DFT results

amorphous Si₂N₂O surface bearing 1.7 NH₂, 3.4 OH and 3.4 NH nm⁻², surface Si atom (bonded to O and N, and to 2 O of the adsorbate; 1.6 Å below the adsorbate-free surface's top heavy atom) beside reacted RuO4 (turned into H2NO4Ru (with NH2 from the slab, on Si)), coverage 0.85 per nm² by r²SCAN+rVV10 (remark: one small patch, and a learned potential made the glass; the surface is metastable, as it has a lower form; other products may be lower) -> bond length Si-O 1.61 Å, bond length Si-N 1.72 Å, shortest bond length Si-O (to the adsorbate) 1.65 Å, longest bond length Si-O (to the adsorbate) 1.66 Å